Simulation summary

compound  space group  system  functional  remark  result
EuGe2-type barium silicide  -  +1.5% equibiaxial strain in (11$\bar{2}$0)  DFT (r2SCAN)  -  density of states within about 0.2 eV of the Fermi level 0.267 states/eV per atom; mean Fermi velocity 5.641 10⁵ m/s; energy relative to the unstrained cell 3.637 meV/atom; mean in-plane stress, positive in tension 1.639 GPa
Nb3Te2  I4/mmm  -  vdW-DF2  -  density of states within about 0.2 eV of the Fermi level 0.491 states/eV per atom
CsTcF$_6$  R$\bar{3}$m  -3% equibiaxial strain in (0001)  DFT (r2SCAN)  doubtful: the average over energy may be far from the value at the Fermi level itself, and can even change the other way  density of states within about 0.2 eV of the Fermi level 1.868 states/eV per atom
Fe$_6$PtPd  Fm$\bar{3}$m  +1.5% [001] uniaxial strain, lateral dimensions fixed  MS2  -  density of states within about 0.2 eV of the Fermi level 1.016 states/eV per atom; spin polarisation near the Fermi level -69.90 %; largest spin moment on one atom 2.910 μB; energy relative to the unstrained cell 0.703 meV/atom; uniaxial stress, positive in tension 1.593 GPa
Ti$_5$Mo$_4$Fe  P4/mmm  -  MS-PBEl  -  density of states within about 0.2 eV of the Fermi level 1.273 states/eV per atom
HfSn$_2$  Cmcm  [001]–[010] shear strain: +3%  DFT (LDA)  -  density of states within about 0.2 eV of the Fermi level 0.386 states/eV per atom
Ba$_4$N$_4$ClF  C2  -  DFT-PBEsol  -  density of states within about 0.2 eV of the Fermi level 0.436 states/eV per atom
bcc molybdenum  -  -  r²SCAN-L  -  density of states within about 0.2 eV of the Fermi level 0.620 states/eV per atom; mean Fermi velocity 7.832 10⁵ m/s
V$_8$Ni  I4/mmm  -  DFT (LDA)  -  density of states within about 0.2 eV of the Fermi level 1.043 states/eV per atom
In$_2$STe$_2$  R$\bar{3}$m  -  DFT (r2SCAN)  -  density of states within about 0.2 eV of the Fermi level 0.225 states/eV per atom
Ca$_2$IrAlO$_6$  C2/m  -  DFT (LDA)  doubtful: the cells may be in different spin or electronic states, so their differences needn't come from the stated change  density of states within about 0.2 eV of the Fermi level 0.633 states/eV per atom
TiNb$_2$Ru$_4$Al  R$\bar{3}$m  -  DFT-PBEsol  -  density of states within about 0.2 eV of the Fermi level 0.398 states/eV per atom; shear modulus (Hill average) 114.0 GPa; Young's modulus (Hill average) 296.5 GPa; elastic constant C11 397.5 GPa; elastic constant C12 169.2 GPa; elastic constant C13 176.7 GPa
PbHgSe$_2$  Amm2  -  LDA (VWN)  -  density of states within about 0.2 eV of the Fermi level 0.389 states/eV per atom; mean Fermi velocity 3.825 10⁵ m/s
PtPdCu$_3$  Imm2  -  DFT (r2SCAN)  -  density of states within about 0.2 eV of the Fermi level 0.467 states/eV per atom
In2Ga2BAs5  R3m  -  WC  -  density of states within about 0.2 eV of the Fermi level 0.035 states/eV per atom
ZrNb$_3$Si$_2$  Fmm2  -  v2-sregTM  -  density of states within about 0.2 eV of the Fermi level 0.661 states/eV per atom
VPt$_2$SSe$_5$  P3m1  at the lattice parameters of TaPt$_2$SSe$_5$  rVV10+SOC  -  density of states within about 0.2 eV of the Fermi level 0.381 states/eV per atom; largest spin moment on one atom 1.411 μB; largest orbital moment on one atom, in size 0.046 μB
MnCoAl$_2$  P4/mmm  -  DFT (r2SCAN)  -  density of states within about 0.2 eV of the Fermi level 0.531 states/eV per atom; mean Fermi velocity 4.523 10⁵ m/s; spin polarisation near the Fermi level -11.77 %; largest spin moment on one atom 3.075 μB
Ti$_2$IrAl$_5$  C2/m  -  hybrid DFT (HSE06)  -  density of states within about 0.2 eV of the Fermi level 0.341 states/eV per atom
Zr2PbB  R-3m  on the lattice of Zr2GaB  DFT (r2SCAN)  -  density of states within about 0.2 eV of the Fermi level 0.328 states/eV per atom
PtTaNbTe$_6$  Cm  -3% equibiaxial strain in (001)  rVV10  -  density of states within about 0.2 eV of the Fermi level 0.220 states/eV per atom; energy relative to the unstrained cell 12.72 meV/atom; mean in-plane stress, positive in tension -2.586 GPa
Mg$_2$CoZn$_3$  R$\bar{3}$m  [11$\bar{2}$0]–[1$\bar{1}$00] shear strain: +2.4%  DFT (r2SCAN)  -  density of states within about 0.2 eV of the Fermi level 0.482 states/eV per atom; energy relative to the unstrained cell 1.558 meV/atom; shear stress 1.384 GPa
Ti$_3$SbO$_2$  P$\bar{3}$m1  at 12 GPa  SOGGA11  -  density of states within about 0.2 eV of the Fermi level 0.841 states/eV per atom
Sr$_2$Pt$_4$AgSb$_3$  P$\bar{4}$m2  uniaxially strained by -1.5% along [001]  rVV10  doubtful  density of states within about 0.2 eV of the Fermi level 0.380 states/eV per atom
Mg$_2$Y$_6$N  Fm$\bar{3}$m  (001) biaxial strain, ε$_∥$ = -2.4%, ε$_⊥$ = 0  hybrid DFT (HSE06)  -  density of states within about 0.2 eV of the Fermi level 0.527 states/eV per atom; energy relative to the unstrained cell 12.76 meV/atom; mean in-plane stress, positive in tension -3.360 GPa
TaNb$_3$As$_2$Bi$_2$  Cm  -  DFT (LDA)  -  density of states within about 0.2 eV of the Fermi level 0.294 states/eV per atom
Mo$_2$TiSe$_3$Te$_3$  Cm  -  rev-vdW-DF2  -  density of states within about 0.2 eV of the Fermi level 0.341 states/eV per atom
TiNbS  P4/nmm  -  TPSS  -  density of states within about 0.2 eV of the Fermi level 0.592 states/eV per atom
CdI2-type hafnium(IV) telluride  -  -  HSE06+D3(BJ)  -  density of states within about 0.2 eV of the Fermi level 0.084 states/eV per atom
CaPd$_2$SiP  I4mm  uniaxially strained by +0.5% along [100]  MS0  -  density of states within about 0.2 eV of the Fermi level 0.415 states/eV per atom
Hf3ScSb2  P-4m2  -  hybrid DFT (HSE06)  -  density of states within about 0.2 eV of the Fermi level 0.603 states/eV per atom
elemental tantalum  Fd$\bar{3}$m  -  hybrid DFT (HSE06)  -  density of states within about 0.2 eV of the Fermi level 0.945 states/eV per atom